Simulation summary

formula; system; theory; remark; ²⁷Al isotropic hyperfine coupling constant [MHz]; ²⁷Al dipolar hyperfine coupling b (A∥ = a_iso + 2b) [MHz]
wurtzite AlN; Zr_Al–Ti_Al, charge +1, spin 1/2, about Cs symmetry, nucleus: Al with 4 N at 1.88 to 1.93 Å, 3.0 Å from the atom with the most spin; DD-PBE0 on HSE06 geometries; the isotropic part lacks core polarization; 23.1; 1.08